[LAK] Fe2PdPt (space group No. 119) (remark: doubtful: it includes the strain energy of another functional's geometry): energy of mixing from FePt and FePd in the I41/amd structure = -21.07 meV/atom